First-principles data

| compound | symmetry | functional | result |
|---|---|---|---|
| tetragonal Zr4PdP | P4/mcc, tetragonal | r2SCAN | net magnetic moment 0.0 μB per atom |
| orthorhombic Li4RuGe | Immm, orthorhombic | r2SCAN | volume 14 Å³ per atom |
| tetragonal Ca4SnS5 | I4/mmm, tetragonal | HSE06 | formation energy -1.9 eV per atom |
| BaCuF4 | Cmc21 | r²SCAN+rVV10 | density 5.45 g/cm³; energy above competing phases 0 meV/atom; cohesive energy 4.73 eV/atom |